| Compound | Symmetry | Case | Method | Result |
|---|---|---|---|---|
| hexagonal MnGe (manganese monogermanide) | P6/mmm, no. 191 | in the MnSn lattice | r2SCAN meta-GGA | frequency of the lowest Γ-point optical mode (negative values denote imaginary frequencies) 78.49 cm^-1 |
| tetragonal zinc hafnium nitride (ZnHfN2) | I-42d, no. 122 | - | DFT (PBEsol) | frequency of the lowest Γ-point optical mode (negative values denote imaginary frequencies) 130.5 cm^-1; relative permittivity εr (electronic contribution, averaged over directions) 6.929; n∞ (orientational average) 2.632; refractive index difference ne − no 0.061 |
| tetragonal potassium gallium hydride (K2GaH5) | P4/mmm, no. 123 | - | PBEsol+D3(BJ) | frequency of the lowest Γ-point optical mode (negative values denote imaginary frequencies) 95.42 cm^-1 |
| tetragonal hafnium platinum silicide (HfPt2Si2) | I4/mmm, no. 139 | in the HfNi2Si2 lattice | DFT (PBEsol) | frequency of the lowest Γ-point optical mode (negative values denote imaginary frequencies) -54.70 cm^-1 |
| trigonal Pb3Sn3S2Se4 | P-3m1, no. 164 | - | r2SCAN meta-GGA | frequency of the lowest Γ-point optical mode (negative values denote imaginary frequencies) -38.76 cm^-1 |
| tetragonal ordered Cd0.5Mg0.5Te | P4/mmm, no. 123 | - | HSE06 hybrid DFT | frequency of the lowest Γ-point optical mode (negative values denote imaginary frequencies) 30.28 cm^-1 |
| tetragonal intermetallic Ti2Ag | I4/mmm, no. 139 | -1.5% uniaxial deformation along [001], cell otherwise fixed | HSE12s | frequency of the lowest Γ-point optical mode (negative values denote imaginary frequencies) 134.9 cm^-1 |
| rhombohedral Ni3C (trinickel carbide) | R-3c, no. 167 | biaxially strained by +2.4% in the (0001) plane | DFT (PBEsol) | frequency of the lowest Γ-point optical mode (negative values denote imaginary frequencies) 126.5 cm^-1 |